Calculated properties

CSb$_2$Ti$_4$ (I4/mmm), (001) surface plane, film thickness 7.0 Å by r²SCAN -> ⟨d$_{NN}$⟩ 2.291 Å, z$_{max}$ − z$_{min}$ of the slab's atomic positions 4.376 Å, smallest interatomic separation 2.009 Å
VCo3 (R-3m), (0001) surface, 19.9 Å film by r²SCAN (remark: doubtful) -> ⟨d$_{NN}$⟩ 2.432 Å, z$_{max}$ − z$_{min}$ of the slab's atomic positions 18.24 Å, smallest interatomic separation 2.410 Å
Hf$_2$ZnIn intermetallic (P4/mmm), (110) surface plane, film thickness 4.3 Å by r²SCAN -> ⟨d$_{NN}$⟩ 2.812 Å, z$_{max}$ − z$_{min}$ of the slab's atomic positions 2.592 Å, smallest interatomic separation 2.710 Å
potassium copper niobium sulfide K$_2$CuNbS$_4$ (Fddd), (100) surface plane, film thickness 4.1 Å by r²SCAN -> ⟨d$_{NN}$⟩ 2.465 Å, z$_{max}$ − z$_{min}$ of the slab's atomic positions 3.849 Å, smallest interatomic separation 2.105 Å